First-principles data

At the DFT (r2SCAN) level, a neutral N vacancy (next to 2 Al, 1 Ga and 1 In) in In3GaAl4N8 in P-4 (32-atom cell, from the pure elements) shows a defect formation enthalpy ΔH$_{f}$ of 4.1 eV.

At the DFT (LDA) level, ZrHfN$_{2}$ in P321, trigonal (remark: doubtful: it includes the strain energy of another functional's geometry) shows a formation energy from the elements of -1.8 eV per atom.

At the DFT (r2SCAN) level, Sc5Ni in P-1 shows a cell volume per atom of 22 Å³ per atom.

According to sX-LDA, a neutral Te-on-Se antisite (next to 3 Mo) in a sheet of Mo$_{2}$WSe$_{3}$Te$_{3}$ (27 atoms/cell) has a calculated widest gap in the density of states around E$_{F}$ of 1.599 eV and a calculated gap between the highest occupied and lowest unoccupied levels of 1.599 eV.

According to GW (G0W0 from r2SCAN), Ag2HgGeTe2S2 in C2 has a calculated band gap E$_{g}$ of 1.0 eV.

According to MACE-MPA-0 (machine-learned potential), Bi$_{3}$Sr$_{4}$Ba$_{2}$O$_{2}$ in I4/mmm, tetragonal has a B$_{0}$ of 29 GPa.

At the r2SCAN+rVV10 level, FeMoTa$_{2}$ in Fm$\bar{3}$m, cubic shows a DOS near E$_{F}$ (about ±0.2 eV) of 0.326 states/eV per atom.

According to DFT (r2SCAN), a Ga substitutional on Pt (next to 5 S and 1 Se) in Pt$_{4}$S$_{3}$Se$_{3}$Te$_{2}$ in P1, triclinic (substituted fraction x = 1/8) has a DOS near E$_{F}$ (about ±0.4 eV) of 0.226 states/eV per atom.